Simulation summary

When the (010) surface of TiAu9 (space group C2/m) (8.0 Å film) is calculated with HSE06 (remark: doubtful: it includes the strain energy of another functional's geometry), the surface energy is 1.2 J/m^2.
When a (11-20)-oriented surface of SrZnO2 (space group R-3m, rhombohedral) (5.7 Å thick) is calculated with EV93, the electron affinity (EA) is 1.9 eV.
When neutral copper at an interstitial site in HfSn2Pt2S10 (space group P3m1, trigonal) (supercell of 45 atoms) is calculated with r²SCAN (remark: doubtful), the total magnetic moment per cell is 0.329 μ_B and the largest atomic spin magnetic moment is 0.026 μ_B.
We ran MS-B86bl on neutral antisite platinum on the aluminum sublattice in Pt6PdAl (space group P4/mmm, tetragonal) (32-atom supercell, referenced to the pure elements) and found that its formation energy is 3.0 eV.
We ran PBEsol on BSiGeAs (space group P-4, tetragonal) and found that its V/N is 17 Å³/atom.
We ran LAK on Tl2CSe3 (space group C2/c) (remark: doubtful: it includes the strain energy of another functional's geometry) and found that its E_f is 0.0 eV per atom.
When zirconium at the niobium position in Ti2NbSn (space group P42/mmc, tetragonal) (1 out of 8) is calculated with PBEsol, the substitution energy is -0.2 eV.
When a (100)-oriented surface of SrNiGeN (space group P4/nmm, tetragonal) (5.6 Å thick) is calculated with r²SCAN (remark: doubtful), the density of electronic states g(E) within roughly 0.2 eV on either side of the Fermi level is 0.452 states/eV per atom.